AlN, layered hexagonal, buckling suppressed by constraint, cation-site dopants Zn (8.33%) and Zr (8.33%) (film constrained in plane to the (0001) net of the wurtzite phase, equibiaxial strain -1%, alloy modeled by one Al40Zn4Zr4N48 SQS) was studied in DFT-PBEsol (remark: not checked against measurements), where its energy relative to the wurtzite film equals 390.4 meV per formula unit.